Simulation summary

formula; symmetry; case; functional; remark; E_f [eV]
PdSeS; Pca2_1, #29; neutral Pd vacancy, 24-atom cell, from the pure elements; rev-vdW-DF2; -; 1.41
AlB2-type MnB2; P6/mmm; neutral Mn vacancy, 24-atom cell, B-rich; AM05; doubtful: it includes the strain energy of another functional's geometry; 0.84
ordered MgIn0.5Ga1.5O4; R-3m, #166; neutral O vacancy (next to 2 Ga, 1 In and 1 Mg), 28-atom cell, from the pure elements; DFT-r2SCAN; doubtful: it includes the strain energy of another functional's geometry; 5.26
Ag2O3; Fdd2, #43; neutral O vacancy (3-fold site), 30-atom cell, Ag-rich; DFT-PBEsol; -; 1.33
TiSSe; -; neutral Se vacancy in a sheet, 36-atom cell, from the pure elements; DFT-PBEsol; doubtful: it includes the strain energy of another functional's geometry; 1.43
CrHf2CN2; P3m1, #156; neutral Hf vacancy (next to 3 C and 3 N), 24-atom cell, from the pure elements; DFT-PBEsol; doubtful; 5.08
ordered Sn0.5Ge0.5; P3m1, #156; neutral Ge vacancy (site 2 of 3), 24-atom cell, Ge-rich; RPBE; doubtful: it includes the strain energy of another functional's geometry; -0.10
Si; P-1, #2; neutral vacancy (site 1 of 4), 32-atom cell, from the pure elements; PET-MAD-S 1.6 (machine-learned potential); -; 3.46